When Rh12Zr3Sc (P4/mmm, No. 123) is calculated with r²SCAN, the shear modulus is 112 GPa, the Young's modulus is 287 GPa, the Poisson ratio is 0.29, the density is 10.7 g/cm³, the hydrostatic bulk modulus is 223 GPa and the universal anisotropy index is 0.51.